We ran r2SCAN on TaW₃B₄ (111) (Pmm2, No. 25) (remark: on the TaWB2 side of (111), with the saddle 0.30 eV below the gas) and found that its energy barrier for dissociating gaseous H₂O on the surface (r²SCAN) is 0.00 eV.